Compound  Space group  Method  Volumetric mass density [g/cm^3]  Total DOS at the Fermi energy [per eV per atom]
Al2 Li1 Pr1  Cmcm  r²SCAN  3.91  0.457